Simulation summary

* orthorhombic ordered Al0.5Ga0.5N [#26]: GW (G₀W₀@HSE06) theoretical E_gap 4.97 eV
* CaWO4 [P2/c], +1.6% biaxial strain in the (100) plane, other dimensions held: DD-RSH-CAM theoretical E_gap 6.48 eV